r2SCAN run on amorphous InGaZnO4, Zn atom (neighbours O at 1.96, 1.97, 1.97 and 2.08 Å; H at 1.73 Å; nearest metal Zn at 2.79 Å; 1.73 Å from the defect) at interstitial H (charge 0; as H on metal; nearest metals Zn at 1.7 Å, Zn at 1.8 Å, In at 2.4 Å, Zn at 2.5 Å and In at 3.2 Å) (remark: a learned potential made the glass; this form is never the stable one in HSE06) finished: s-channel spin population in the atom's projector augmented-wave sphere = -0.008 electrons, l = 1 projected spin population in the atom's PAW augmentation sphere = 0.000 electrons, d component of the site-projected spin magnetisation (PAW sphere) = 0.064 electrons